Crystal & System & Functional & Remark & Result \\
\hline
monoclinic (P21/c) Hf0.5Zr0.5O2 & clamped to the polar phase's (101) plane at -1% biaxial strain, in its own lowest orientation, one quasi-random Hf16Zr16O64 cell & r2SCAN+rVV10 & the monoclinic phase is strongly distorted & ECN(Hf) 6.0; average bond length of Hf 2.100 Å; ECN(Zr) 6.1; average bond length of Zr 2.119 Å; ECN(O) 3.1; average bond length of O 2.113 Å \\
Hf-doped rutile TiO$_2$ (1 Hf replacing Ti in 8 formula units) & (110)-oriented film under 0% biaxial strain, space group C2/m & r2SCAN+rVV10 & not checked against measurements; for one orientation of the dopants & effective co-ordination number of hafnium 6; largest deviation of Hf from its ideal lattice site 0.00 Å; largest deviation of O from its ideal lattice site 0.11 Å \\
P42/nmc Hf$_{0.5}$Zr$_{0.5}$O$_2$ containing 3.12% uncompensated V_O per O site & film constrained in plane to the (111) net of the polar phase, biaxially strained by 0%, own lowest-energy orientation, alloy modeled by one Hf$_{16}$Zr$_{16}$O$_{62}$ SQS & r2SCAN+rVV10 & - & ECN(Hf) 6.5; average bond length of Hf 2.135 Å; ECN(Zr) 6.4; average bond length of Zr 2.157 Å; ECN(O) 3.3; average bond length of O 2.145 Å \\
TiO$_2$/HfO$_2$ superlattice (rutile phase, (001) stacking) & period: 5 + 1 cation planes, stress: zero, space group: C2/m & r2SCAN+rVV10 & not checked against measurements; the rutile cell can't hold a distortion that may lower it & effective co-ordination number of hafnium 6; largest deviation of Hf from its ideal lattice site 0.00 Å; largest deviation of O from its ideal lattice site 0.11 Å \\
ferroelectric orthorhombic (Pca2_1) HfO$_2$ with 1.56% uncompensated oxygen vacancies (per O site) & pseudomorphic to the polar phase's (001) plane biaxially strained by +2%, adopting its own minimum-energy orientation, Hf$_{32}$O$_{63}$ cell & r2SCAN+rVV10 & - & ECN(Hf) 6.6; average bond length of Hf 2.139 Å; ECN(O) 3.4; average bond length of O 2.139 Å \\
tetragonal-phase HfO$_2$ with space group P42/nmc & 0% biaxial strain relative to the polar phase's (101) plane, lowest-energy orientation for this phase & r2SCAN+rVV10 & - & ECN(Hf) 6.6; average bond length of Hf 2.137 Å; ECN(O) 3.3; average bond length of O 2.137 Å \\
Hf-doped SrTiO$_3$ perovskite (1 Hf replacing Ti per 4 f.u.) & (001) layer biaxially strained by -2%, P4 space group & r2SCAN+rVV10 & not checked against measurements; for one orientation of the dopants & effective co-ordination number of hafnium 6; largest deviation of Hf from its ideal lattice site 0.03 Å; average Ti bond length 1.937 Å; shortest Ti–ligand distance 1.851 Å; effective co-ordination number of titanium 5.7; largest deviation of Ti from its ideal lattice site 0.15 Å \\
ferroelectric orthorhombic (Pca2_1) Hf$_{0.5}$Zr$_{0.5}$O$_2$ with 4.69% uncompensated oxygen vacancies (per O site) & zero stress, one Hf$_{16}$Zr$_{16}$O$_{61}$ special quasirandom structure (SQS) & r2SCAN+rVV10 & - & ECN(Hf) 6.7; average bond length of Hf 2.131 Å; ECN(Zr) 6.2; average bond length of Zr 2.138 Å; ECN(O) 3.4; average bond length of O 2.133 Å \\
perovskite polymorph of CaHfO$_3$ & (110)-oriented film under 0% biaxial strain, space group P$\bar{1}$ & r2SCAN+rVV10 & not checked against measurements & effective co-ordination number of hafnium 6; largest deviation of Hf from its ideal lattice site 0.00 Å; largest deviation of O from its ideal lattice site 0.62 Å \\
polar orthorhombic (Pca21) HfO2 with uncompensated vacancies on 3.12% of the O sites & (111) film at +2% biaxial strain, Hf32O62 cell & r2SCAN+rVV10 & - & ECN(Hf) 6.5; average bond length of Hf 2.138 Å; ECN(O) 3.4; average bond length of O 2.138 Å \\
polar orthorhombic (Pca21) Hf0.5Zr0.5O2 with uncompensated vacancies on 1.56% of the O sites & (111) film at +2% biaxial strain, one quasi-random Hf16Zr16O63 cell & r2SCAN+rVV10 & - & ECN(Hf) 6.7; average bond length of Hf 2.143 Å; ECN(Zr) 6.4; average bond length of Zr 2.152 Å; ECN(O) 3.4; average bond length of O 2.147 Å \\
monoclinic Hf$_{0.75}$Zr$_{0.25}$O$_2$ (P21/c) missing 4.69% of its O atoms, with the resulting vacancies uncompensated & zero stress, one Hf$_{24}$Zr$_8$O$_{61}$ special quasirandom structure (SQS) & r2SCAN+rVV10 & - & ECN(Hf) 6.6; average bond length of Hf 2.126 Å; ECN(Zr) 5.8; average bond length of Zr 2.130 Å; ECN(O) 3.4; average bond length of O 2.128 Å \\